Simulation summary

Crystal  System  Method  Remark  Thermodynamic energy threshold E_thr at 0 K [eV]
gas-phase ion-pair formation e⁻ + PdH(acac) → PdH⁺ + acac⁻ + e⁻  acac: acetylacetonato  ωB97M-V//ωB97X-D3(BJ)  not checked against measurements  8.24